First-principles data

Task: estimate the PBEsol result for chalcopyrite GaCuTe2 in I-42d.
Answer: ΔH_f -0.24 eV atom⁻¹
In experiments on GaCuTe2 (I-42d), the formation enthalpy is -168.2 kJ/mol.

Q: What does HSE06 give for Ti2Ta in Cmcm?
A: The ΔH_f is 0.10 eV atom⁻¹.

Q: What does WC give for GeSiO4 in C2221 (remark: doubtful: it includes the strain energy of another functional's geometry)?
A: The ΔH_f is -2.22 eV atom⁻¹.

Task: estimate the optB88-vdW result for MgRuGa in I4mm (remark: doubtful: it includes the strain energy of another functional's geometry).
Answer: ΔH_f -0.20 eV atom⁻¹